{"formula": "bixbyite In2O3", "sg": "Ia-3, no. 206", "case": "O_i defect, charge -1, spin 1/2, about C1 symmetry, nucleus: In with 7 O at 2.15 to 2.33 Å, 2.15 Å from the atom with the most spin", "xc": "r2SCAN on HSE06 geometries", "remark": "this charge is never the stable one", "quadrupolar coupling constant C_Q of ¹¹⁵In [MHz]": 130, "atomic spin population (Voronoi partitioning) [electrons]": -0.005}
{"formula": "monoclinic indium gallium zinc oxide (InGaZnO4)", "sg": "P2/m, no. 10", "case": "V_In–Al_Zn pair, Ga and Zn ordered in rows, charge -1, spin 1/2, on the In site with 6 O at a mean 2.19 Å, about Cs symmetry, nucleus: In with 6 O at 2.15 to 2.22 Å, 3.83 Å from the atom with the most spin", "xc": "DD-PBE0 on HSE06 geometries", "quadrupolar coupling constant C_Q of ¹¹⁵In [MHz]": 148, "atomic spin population (Voronoi partitioning) [electrons]": 0.000}